Computed values

Crystal  Space group  Method  Heat of formation [eV/atom]
Na3(CO3)F  R-3c  r²SCAN  -2.14
CuIn2SeS3  P1  r²SCAN  -0.54
Hf2ZrAu6  C2/m  r²SCAN  -0.56
RbLiNd2Mo4O16  C2/c  r²SCAN  -2.61
Eu2SnS4  Pbam  r2SCAN+rVV10  -1.69
K4CaCe3S8  R-3m  r2SCAN+rVV10  -2.09
LiBaAuSe2  Cmme  r2SCAN+rVV10  -1.36
Zr2N2Se  P-3m1  r²SCAN  -1.88